Computed values

CoCuSb in F-43m; RPA@PBEsol (remark: doubtful: it includes the strain energy of another functional's geometry); formation energy per atom: 0.26 eV atom⁻¹
Hf2Ir2Co2SnAl in P-4m2; SCAN (remark: doubtful: it includes the strain energy of another functional's geometry); formation energy per atom: -0.87 eV atom⁻¹
Mo$_3$S$_4$ (molybdenum sulfide) in R-3; SOGGA; formation energy per atom: -0.77 eV atom⁻¹
intermetallic Nb$_6$FeBi$_2$ in P-62m; r²SCAN+rVV10; formation energy per atom: 0.12 eV atom⁻¹
Zn$_7$HgSe$_7$Te in P3m1; HSE06; formation energy per atom: -0.74 eV atom⁻¹
LuHOSe in P21/m; r2SCAN; formation energy per atom: -2.13 eV atom⁻¹
Ba$_3$CaSe$_4$ (barium calcium selenide) in P4/mmm; r2SCAN; formation energy per atom: -2.31 eV atom⁻¹
ThCu$_2$P$_2$ (thorium copper phosphide) in P-3m1; HSE06 (remark: doubtful: it includes the strain energy of another functional's geometry); formation energy per atom: -0.90 eV atom⁻¹
Ta8BP3 in P422; SCAN (remark: doubtful: it includes the strain energy of another functional's geometry); formation energy per atom: -0.63 eV atom⁻¹
orthorhombic Au2ZnGeS4 in Pmn21; PBEsol; formation energy per atom: -0.25 eV atom⁻¹
InHO in P-1; PBEsol+D3 (remark: doubtful: it includes the strain energy of another functional's geometry); formation energy per atom: -0.77 eV atom⁻¹
ZrMnPd6 in P4/mmm; LDA; formation energy per atom: -0.50 eV atom⁻¹
Li$_2$SnGeSe$_4$ in Cm; HSE06 (remark: doubtful: it includes the strain energy of another functional's geometry); formation energy per atom: -0.76 eV atom⁻¹
NbRe in Cmmm; MS2; formation energy per atom: -0.12 eV atom⁻¹
ZrNiGa in P63/mmc; PET-OMat-S (machine-learned potential); formation energy per atom: -0.58 eV atom⁻¹
Mg$_2$Cd$_2$S$_2$TeSe in Pm; r2SCAN; formation energy per atom: -1.07 eV atom⁻¹
intermetallic AgAl$_5$ in P-3m1; PET-OMat-S (machine-learned potential); formation energy per atom: -0.02 eV atom⁻¹
Ba5Zn6 in P-6m2; rev-vdW-DF2 (remark: doubtful: it includes the strain energy of another functional's geometry); formation energy per atom: -0.21 eV atom⁻¹
Cu9Zn2 in C2/m; vdW-DF-cx (remark: doubtful: it includes the strain energy of another functional's geometry); formation energy per atom: -0.08 eV atom⁻¹
Co8InSiAl6 in Fmmm, spins ferromagnetic; r2SCAN (remark: doubtful: it includes the strain energy of another functional's geometry); formation energy per atom: -0.41 eV atom⁻¹
K$_2$TeI$_6$ in I4/m; HSE06; formation energy per atom: -0.88 eV atom⁻¹
Li$_4$LuSc$_3$Te$_8$ (lithium lutetium scandium telluride) in C2/m; SCAN (remark: doubtful: it includes the strain energy of another functional's geometry); formation energy per atom: -1.32 eV atom⁻¹
Ca$_2$Hf$_2$ZrO$_8$ (calcium hafnium zirconium oxide) in C2/m; MACE-MPA-0 (machine-learned potential); formation energy per atom: -3.52 eV atom⁻¹
intermetallic BaPdZn$_3$ in Pm-3m; r2SCAN; formation energy per atom: -0.35 eV atom⁻¹